{"formula": "gaseous Mo(OH)3", "case": "name: trihydroxomolybdenum", "xc": "ωB97M-V//ωB97X-D3(BJ)", "remark": "not checked against measurements", "vertical ionization energy [eV]": 8.40, "vertical electron affinity [eV]": 0.51, "adiabatic electron affinity [eV]": 0.73, "anion vertical detachment energy [eV]": 0.89}
{"formula": "TiN", "sg": "Fm-3m", "case": "Na interstitial migration", "xc": "optB86b-vdW on r2SCAN geometries", "remark": "not checked against measurements", "migration barrier (in all three dimensions) [eV]": 0.74, "solution energy at the highest saddle (against bulk Na) [eV]": 10.54}
{"formula": "Ca and Ta co-doped wurtzite GaN (8.33% and 4.17% of cation sites, respectively)", "case": "stress-free, single Ga₄₂Ca₄Ta₂N₄₈ special quasirandom structure, lowest-barrier path found without constraints for polarization reversal in 48 formula units", "xc": "DFT (LDA)", "remark": "not checked against measurements", "switching barrier [meV per formula unit]": 96.7}
{"formula": "MgCp2 adsorbed on hydroxylated anatase TiO2(001), with 4.7 terminal OH per nm²", "case": "coverage 0.78 per nm², intact", "xc": "HSE06-D3//r2SCAN+rVV10", "remark": "not checked against measurements; partly dissociated, with a bond stretched by over 18%; the real surface's reconstruction is left out", "adsorption energy (negative if bound) [eV]": -0.82}
{"formula": "bare (110)-oriented tungsten surface", "case": "surface W atom (bonded to 10 W, and to O of the adsorbate; 0.1 Å above the adsorbate-free surface's top heavy atom; one of 2 alike) beside intact adsorbed Mo(CO)6, at a coverage of 0.88/nm²", "xc": "PBEsol ΔSCF on r2SCAN+rVV10 geometries", "remark": "its lab check passed, but had no case like this; at best metastable, as a reacted form is lower", "core-level W 4f7/2 binding energy (from the Fermi level, calibrated to one measured line) [eV]": 31.37, "core-level W 4f7/2 binding-energy shift (relative to the substrate's own line) [eV]": -0.02}
{"formula": "monoclinic ZrO2", "sg": "P21/c", "case": "vacancy of O, in its lowest form at each charge", "xc": "DFT-HSE06", "remark": "not checked against measurements", "relaxation volume (charge +1, Fermi level at the valence band top) [Å³]": -1.2, "relaxation volume (charge +1, Fermi level at the conduction band bottom) [Å³]": -1.7}
{"formula": "quartz (SiO₂)", "sg": "P3₂21", "case": "Cuᵢ–B_{Si} pair, charge 0, C1 symmetry, local vibrational mode: the 2nd highest of 4, in a phonon gap", "xc": "HSE06 at r2SCAN's lattice", "remark": "its lab check passed, but had no case like this", "harmonic wavenumber [cm-1]": 967}
{"formula": "amorphous In-Ga mixed oxide with a molar In-to-Ga ratio of 1:1", "case": "O atom (bonded to 1 In and 2 Ga; 2.96 Å from the defect) at an O vacancy holding two H (charge +2; as one H on metal and a hydroxyl; the missing O was bonded to 1 In and 2 Ga; nearest metals Ga at 1.6 Å, In at 2.1 Å, Ga at 2.7 Å, Ga at 3.0 Å and In at 3.2 Å)", "xc": "DFT-r2SCAN", "remark": "not checked against measurements; a learned potential made the glass; without the cell's charged background, about 0.2 eV higher per unit of positive charge; with the core hole its sign may differ", "initial-state O 1s binding-energy shift (relative to its element's mean in the defect-free film) [eV]": -0.22, "initial-state O 1s binding-energy shift (relative to the same atom without the defect) [eV]": 0.14}
{"formula": "Mo(110) with 3.6 F atoms per nm² coadsorbed with a pre-existing (2×1) half monolayer of O in three-fold hollow sites", "case": "in-plane supercell area: 1.12 nm2", "xc": "RPBE//r2SCAN+rVV10", "remark": "r2SCAN+rVV10 missed its lab check on level shifts", "work function [eV]": 5.41, "change in work function from the unmodified surface [eV]": 0.52}
{"formula": "Ni3Si", "sg": "Pm-3m", "case": "Si vacancy", "xc": "PBEsol + dilute-defect thermodynamics with r2SCAN vibrations", "remark": "the same calculation in r2SCAN missed its lab check on diffusion in compounds; uses lower magnetic states in which it wasn't relaxed", "log10 of the equilibrium concentration per lattice site at 400 °C (stoichiometric crystal)": -17.0, "log10 of the equilibrium concentration per lattice site at 400 °C (0.2 at.% excess Ni)": -12.7, "log10 of the equilibrium concentration per lattice site at 400 °C (0.2 at.% excess Si)": -21.3}
{"formula": "clean (100) facet of the cubic polymorph of TaN (distorted structure)", "case": "O atom (in OH; bonded to H, and to Ta of the surface) of reacted acetylacetone (enol) (split into C5H7O (on Ta) and OH (on Ta)), at a coverage of 0.65/nm²", "xc": "RPBE ΔSCF on r2SCAN+rVV10 geometries", "remark": "its lab check passed, but had no case like this; the thin slab distorts; the surface is metastable, as it has a lower form; the slab is probably too thin, so it may be 0.4 eV off; other products may be lower", "core-level O 1s binding energy (from the Fermi level, calibrated to one measured line) [eV]": 531.15}
{"formula": "threefold-coordinated Si atom with one dangling bond and three Si neighbours, near the interface between HfSiO₄ and Si(001)", "case": "0.5 Å into the Si from interface 2, the lower (001) face of Si against HfSiO4, total charge 0, reaction: Si• + H2 → Si-H + H", "xc": "DFT-HSE06", "remark": "one path at one site in one model; the released atom ends up bonded, not free; an end point may not be fully relaxed; this method missed its lab check", "energy of the initial state relative to the neutral dangling bond alone and H2 in the gas [eV]": 0.12, "reaction energy from separated reactants to separated products [eV]": 1.08}
{"formula": "monoclinic (P21/c) ZrO2 with Ce on 6.25% of the cation sites", "case": "clamped to the polar phase's (111) plane at +2% biaxial strain, in its own lowest orientation, one quasi-random Zr30Ce2O64 cell", "xc": "HSE06 on r2SCAN+rVV10 geometries", "remark": "not checked against measurements", "highest filled level relative to the polar Pca21 film's (aligned at the anions) [eV]": -0.18, "lowest empty level relative to the polar Pca21 film's (aligned at the anions) [eV]": 0.15}
{"formula": "a-InGaZnO (In:Ga:Zn = 1:3:2)", "case": "Zn atom (neighbours O at 1.91, 1.93, 1.99 and 2.00 Å; nearest metal Zn at 2.74 Å; 4.83 Å from the defect) at an O vacancy (charge +1; the missing O was bonded to 2 Ga and 1 Zn; nearest metals Ga at 1.6 Å, Ga at 1.9 Å, Zn at 2.1 Å, Zn at 3.8 Å and Ga at 3.8 Å)", "xc": "DFT-r2SCAN", "remark": "a learned potential made the glass; this form is never the stable one in HSE06", "net s spin on the atom (in its PAW sphere) [electrons]": 0.003, "net p spin on the atom (in its PAW sphere) [electrons]": 0.002, "net d spin on the atom (in its PAW sphere) [electrons]": 0.001}
{"formula": "gaseous InMe2(Me-amd)", "case": "name: (N,N'-dimethylacetamidinato)dimethylindium", "xc": "ωB97X-D3(BJ)", "zero-point energy [eV]": 5.522}
{"formula": "gas-phase reaction Y(C5Me5)3 → Y(C5Me5)2 + C5Me5", "xc": "ωB97M-V//PBE0-D3(BJ)", "remark": "not checked against measurements", "bond dissociation enthalpy at 298 K [kJ/mol]": 241.9, "Gibbs energy of reaction at 298 K and 1 bar [kJ/mol]": 159, "Gibbs energy of reaction at 500 K and 1 bar [kJ/mol]": 103, "Gibbs energy of reaction at 700 K and 1 bar [kJ/mol]": 49}
{"formula": "amorphous Si₃N₄ with 4.3 NH₂ and 4.3 NH per 100 Å² of surface", "case": "reaction N-H* + Hf(MeCp)2Me2 → N-Hf(MeCp)2Me* + CH4 (Hf(MeCp)2Me2 = dimethylbis(methylcyclopentadienyl)hafnium) at a full inhibitor layer of acetic acid (bound by AcOH + NH2* → C2H3O2* + NH3; 4.3 per nm²), at a gas pressure of 10 Pa, in a 1.16 nm² simulation cell", "xc": "transition-state theory on optB88-vdW//r2SCAN+rVV10", "remark": "not checked against measurements; a spectator ligand has slipped on or left its metal; its edge-sharing tetrahedra may be unusually reactive; one patch of a glass that a learned potential made; the slab has a lower form; with estimated vibrations", "log10 of the net rate per site in s⁻¹, ignoring competing reactions (150 °C)": -21.7, "log10 of the net rate per site in s⁻¹, ignoring competing reactions (250 °C)": -18.2, "log10 of the net rate per site in s⁻¹, ignoring competing reactions (350 °C)": -15.7}
{"formula": "beta-Ga2O3", "sg": "C2/m", "case": "Mg on Ga's site next to interstitial H, in its lowest form at each charge", "xc": "DFT-r2SCAN", "remark": "not checked against measurements", "relaxation volume (charge 0) [Å³]": 4.4, "slope of the formation energy with tensile biaxial strain in the (001) plane (charge 0) [meV/%]": -92, "slope of the formation energy with tensile strain under uniaxial stress along [100] (charge 0) [meV/%]": -45}
{"formula": "CdPt₂Sr₂", "sg": "Immm", "case": "r2SCAN-optimized geometry with lattice parameters a < b < c", "xc": "r2SCAN+SOC", "ballistic conductance per area (across the (001) plane) [×10¹⁵ S/m²]": 0.301, "ballistic conductance per area (across the (100) plane) [×10¹⁵ S/m²]": 0.486, "ballistic conductance per area (across the (010) plane) [×10¹⁵ S/m²]": 0.478, "ballistic conductance per area (across the (110) plane) [×10¹⁵ S/m²]": 0.501, "ballistic conductance per area (across the (101) plane) [×10¹⁵ S/m²]": 0.479, "ballistic conductance per area (across the (011) plane) [×10¹⁵ S/m²]": 0.448}
{"formula": "oxygen vacancy in amorphous InGaZnO₄ (cooling rate 270 K/ps)", "case": "168-atom supercell, sample 3", "xc": "DD-PBE0 + transition-state theory with r2SCAN prefactors", "remark": "a learned potential made the glass; not checked against measurements; corrected for the glass's own relaxation", "log10 of the defect's diffusivity in cm²/s (charge +2, at 100 °C)": -19.5, "log10 of the defect's diffusivity in cm²/s (charge +2, at 200 °C)": -15.8, "log10 of the defect's diffusivity in cm²/s (charge +2, at 300 °C)": -13.4, "log10 of the defect's diffusivity in cm²/s (charge +2, at 400 °C)": -11.7}
{"formula": "bare NiSi (010) substrate (Pnma axes, b < a, c)", "case": "Cl atom (bonded to Si; one of 5 alike) of intact adsorbed Si2Cl6, at a coverage of 0.89/nm²", "xc": "r2SCAN on r2SCAN+rVV10 geometries", "remark": "the thin slab distorts; the surface is metastable, as it has a lower form; at best metastable, as a reacted form is lower", "Bader charge of Cl (ground state) [e]": -0.72, "range of the initial-state Cl 2p3/2 shifts over the like atoms (highest less lowest) [eV]": 0.22}
{"formula": "gas-phase reaction SbH2(NMe2) → SbH + HNMe2", "xc": "CCSD(T)//PBE0-D3(BJ)", "remark": "not checked against measurements", "reaction enthalpy at 298 K [kJ/mol]": 72.4}
{"formula": "elementary step CCCC* → 2C2* on silicon-terminated IrSi(011) (indexed with b < a < c)", "xc": "optB88-vdW//rev-vdW-DF2", "remark": "the same calculation in rev-vdW-DF2 missed its lab check", "activation barrier from the adsorbed reactant [eV]": 1.61}
{"formula": "gas-phase dissociative electron attachment e⁻ + SnH2(NCMe) → SnH2⁻ + MeCN", "case": "NCMe: acetonitrile", "xc": "ωB97M-V//ωB97X-D3(BJ)", "remark": "not checked against measurements", "thermochemical threshold energy at 0 K [eV]": -0.56}
{"formula": "decomposition of adsorbed cyclo[CH₂CH₂CH₂CHCHCH] to adsorbed 1,3-cyclohexadiene and adsorbed H on Ru(10-11)", "case": "chd: 1,3-cyclohexadiene", "xc": "rev-vdW-DF2", "C-H distance in the transition state (breaking bond) [Å]": 1.44, "magnitude of the transition state's imaginary frequency (rigid slab) [cm-1]": 661, "net Bader charge on the adsorbate in the transition state [e]": -0.31, "zero-point correction to the forward barrier [eV]": -0.09}
{"formula": "outward diffusion of N at the Rh(111) surface", "case": "the most weakly bound atom of an adsorbed layer of 10.6 N atoms/nm² (6 per cell), with the others left on the surface, from its most stable site up to 2.15 Å deep to that on the surface", "xc": "BEEF-vdW + harmonic transition-state theory on rescaled rev-vdW-DF2 geometries and vibrations", "remark": "not checked against measurements; the saddle leads to a state with a displaced host atom", "log10 of the rate constant in s⁻¹ (200 °C)": 1.8, "log10 of the rate constant in s⁻¹ (300 °C)": 3.8, "log10 of the rate constant in s⁻¹ (400 °C)": 5.2}
{"formula": "B2 AlSc", "sg": "Pm-3m", "xc": "RPBE + Boltzmann transport with electron-phonon scattering", "remark": "the same calculation in r2SCAN missed its lab check on Hall coefficients for a constant mean free path", "ordinary weak-field Hall coefficient at 295 K (negative if electron-like) [×10⁻¹⁰ m³/C]": -0.792, "phonon-limited Hall mobility at 295 K [cm²/(V s)]": 4.7}
{"formula": "amorphous In-Ga-Zn oxide (In:Ga:Zn = 10:1:1)", "case": "In atom (bonded to 6 O; 3.64 Å from the defect) at an O vacancy (charge 0; the missing O was bonded to 3 In; nearest metals In at 1.7 Å, In at 2.1 Å, In at 2.1 Å, In at 3.1 Å and In at 3.6 Å)", "xc": "HSE06 on r2SCAN geometries", "remark": "such values missed their lab check, which had only other elements; a learned potential made the glass", "quadrupole coupling C_Q of ¹¹⁵In [MHz]": -132}
{"formula": "a-InGaZnO (In:Ga:Zn = 2:1:1)", "case": "O atom (bonded to 2 In and 1 Ga; 3.75 Å from the defect) at an O vacancy (charge 0; the missing O was bonded to 2 In and 1 Ga; nearest metals Ga at 1.6 Å, In at 1.7 Å, In at 2.2 Å, Zn at 3.8 Å and In at 3.9 Å)", "xc": "DFT-r2SCAN", "remark": "such values missed their lab check; a learned potential made the glass", "quadrupole coupling C_Q of ¹⁷O [MHz]": 5.05, "field-gradient asymmetry η": 0.48}
{"formula": "the gas-phase dissociative electron attachment e⁻ + CH2FCH=CH2 → CHFCHCH2 + H⁻", "case": "parent molecule: 3-fluoropropene", "xc": "ωB97M-V//ωB97X-D3(BJ)", "remark": "not checked against measurements", "thermochemical threshold energy at 0 K [eV]": 2.77}
{"formula": "F/Si(100), coverage 1.7 F nm⁻², adsorbed on the clean p(2×2) buckled-dimer reconstruction", "case": "in-plane supercell area: 1.18 nm2", "xc": "r2SCAN+rVV10", "remark": "this method missed its lab check on level shifts", "shift of the vacuum level from the unmodified surface (against the potential deep in the slab) [eV]": 0.30}
{"formula": "AlPd", "sg": "P2₁3", "case": "r2SCAN-relaxed structure", "xc": "HSE06 + Boltzmann transport with a constant relaxation time", "remark": "the same calculation in r2SCAN missed its lab check on Hall coefficients for a constant mean free path", "ordinary weak-field Hall coefficient at 295 K (negative if electron-like) [×10⁻¹⁰ m³/C]": 1.84}